DFT results

Compound  Space group  Functional  Result
HfZrTiTeSe₅  Cm, monoclinic  r2SCAN+D3(BJ)  average bond length from Te to its 3 closest atoms 2.838 Å; average bond length from Se to its 3 closest atoms 2.639 Å
In₂Te₂S₃  C2/m, monoclinic  HSE06+D3  average bond length from Te to its 3 closest atoms 2.719 Å; average bond length from S to its 3 closest atoms 2.595 Å
Nb₂Pt₂S₄Te₃Se  P1, triclinic  r2SCAN+D3(BJ)  average bond length from Te to its 3 closest atoms 2.780 Å
V₂Mo₂S₄Te₃Se  Pm, monoclinic  rev-vdW-DF2  average bond length from Te to its 3 closest atoms 2.716 Å; average bond length from Se to its 3 closest atoms 2.520 Å
In₂TeS₄  C2/m, monoclinic  HSE06+D3  average bond length from Te to its 3 closest atoms 2.702 Å; average bond length from S to its 3 closest atoms 2.560 Å
Zr₄Te₅S₃  Cm, monoclinic  r2SCAN+D3(BJ)  average bond length from Te to its 3 closest atoms 2.901 Å; average bond length from S to its 3 closest atoms 2.570 Å
VIr2Te4Se2  Cm  DFT (r2SCAN)  average bond length from Te to its 3 closest atoms 2.654 Å; average bond length from Se to its 3 closest atoms 2.576 Å
HfZrTiTe₃Se₃  Cm, monoclinic  r2SCAN+D3(BJ)  average bond length from Te to its 3 closest atoms 2.845 Å; average bond length from Se to its 3 closest atoms 2.643 Å
TaW₂S₄Te₂  Cm, monoclinic  r2SCAN+D3(BJ)  average bond length from Te to its 3 closest atoms 2.754 Å
PtPd3Te8  C2/m  r2SCAN+D3(BJ)  average bond length from Te to its 3 closest atoms 2.708 Å
Sc₈Se₆TeS₅  P2/m, monoclinic  HSE06+D3  average bond length from Te to its 3 closest atoms 2.920 Å; average bond length from S to its 3 closest atoms 2.547 Å
PbBi2Te3Se  Pm  r2SCAN+rVV10  average bond length from Te to its 3 closest atoms 3.137 Å; average bond length from Se to its 3 closest atoms 2.988 Å
Pd₄Te₃SeI₈  Cm, monoclinic  r2SCAN+D3(BJ)  average bond length from Te to its 3 closest atoms 2.716 Å; average bond length from Se to its 3 closest atoms 2.487 Å
RbSc5Te2Se6  Cm  DFT (r2SCAN)  average bond length from Te to its 3 closest atoms 2.927 Å; average bond length from Se to its 3 closest atoms 2.693 Å
Ba₂Sc₂Au₂Te₅Se  Pm, monoclinic  hybrid DFT (HSE06)  average bond length from Te to its 3 closest atoms 2.904 Å; average bond length from Se to its 3 closest atoms 2.751 Å
NiNb₂S₄TeSe  P1̄, triclinic  r2SCAN+D3(BJ)  average bond length from Te to its 3 closest atoms 2.708 Å
BiSbSTeSe  Cm, monoclinic  rev-vdW-DF2  average bond length from Te to its 3 closest atoms 3.072 Å; average bond length from Se to its 3 closest atoms 2.952 Å